[r2SCAN] Chevrel-phase Mo₆YS₈ (space group R3̄): mean Bader charge (Y) = 2.07 e, mean Bader charge (Mo) = 0.98 e, mean Bader charge (S) = -1.00 e
[r2SCAN+U] V₃O₇ (space group C2/c): mean Bader charge (V) = 2.30 e, mean Bader charge (O) = -0.98 e
[r2SCAN] AlSrLiF₆ (space group P3̄1c): mean Bader charge (Li) = 0.92 e, mean Bader charge (Sr) = 1.76 e, mean Bader charge (Al) = 2.64 e, mean Bader charge (F) = -0.89 e
[r2SCAN] Hg₂ZnO₆Se (space group P1̄): mean Bader charge (Hg) = 1.04 e, mean Bader charge (Zn) = 1.45 e, mean Bader charge (Se) = 2.95 e, mean Bader charge (O) = -1.08 e
[r2SCAN] IrAlO₄ (space group Cmmm): mean Bader charge (Al) = 2.59 e, mean Bader charge (Ir) = 2.12 e, mean Bader charge (O) = -1.18 e
[r2SCAN] AlPdNb (space group Cmcm): mean Bader charge (Nb) = 0.45 e, mean Bader charge (Pd) = -1.71 e, mean Bader charge (Al) = 1.26 e
[r2SCAN] VZn13 (space group C2/m): mean Bader charge (V) = 0.75 e, mean Bader charge (Zn) = -0.06 e
[r2SCAN] Ir₂Ta₅Ti (space group P4̄m2): mean Bader charge (Ti) = 1.25 e, mean Bader charge (Ta) = 0.71 e, mean Bader charge (Ir) = -2.39 e
[r2SCAN] ZnCu₅Pd₆ (space group Cmmm): mean Bader charge (Pd) = -0.29 e, mean Bader charge (Cu) = 0.24 e, mean Bader charge (Zn) = 0.53 e
[r2SCAN] Sn₂PtIr (space group P3̄m1): mean Bader charge (Ir) = -0.94 e, mean Bader charge (Pt) = -0.92 e, mean Bader charge (Sn) = 0.93 e
[r2SCAN] Zn₄Cu₅ (space group I4/mmm): mean Bader charge (Cu) = -0.12 e, mean Bader charge (Zn) = 0.15 e
[r2SCAN] Al₄Ir₂NiCa (space group R3̄m): mean Bader charge (Ca) = 1.38 e, mean Bader charge (Ni) = -0.96 e, mean Bader charge (Ir) = -3.73 e, mean Bader charge (Al) = 1.76 e
[r2SCAN] V2W4Mo (space group P1): mean Bader charge (V) = 0.76 e, mean Bader charge (W) = -0.35 e, mean Bader charge (Mo) = -0.11 e
[r2SCAN] KTl3F6 (space group P21/c): mean Bader charge (K) = 0.89 e, mean Bader charge (Tl) = 1.22 e, mean Bader charge (F) = -0.76 e
[r2SCAN+U] NaUF₅·H₂O (space group P2₁/c): mean Bader charge (Na) = 0.91 e, mean Bader charge (U) = 2.93 e, mean Bader charge (O) = -1.24 e, mean Bader charge (H) = 0.62 e, mean Bader charge (F) = -0.77 e
[r2SCAN] AlRh₃Ca₂Si₄ (space group P4̄m2): mean Bader charge (Ca) = 1.39 e, mean Bader charge (Rh) = -1.43 e, mean Bader charge (Al) = 1.84 e, mean Bader charge (Si) = -0.08 e